Calculated properties

Rb2K2Ag2AsP (space group No. 1) (ordered, space group P1, 50% unlike pairs) was studied in AM05 (remark: doubtful: it includes the strain energy of another functional's geometry), where its energy relative to the Pm ordering equals 0.205 meV atom⁻¹.